iridium(IV) oxide (space group No. 136), B bound to the O vacancy, B with 3 O in its coordination shell, host Ir pushed out of the lattice sites | r2SCAN | d$_{min}$(B-O) 1.41 Å | off-center displacement of B from the vacancy at the nearest ideal Ir site 0.92 Å | B displacement from the center of the nearest O vacancy 2.7 Å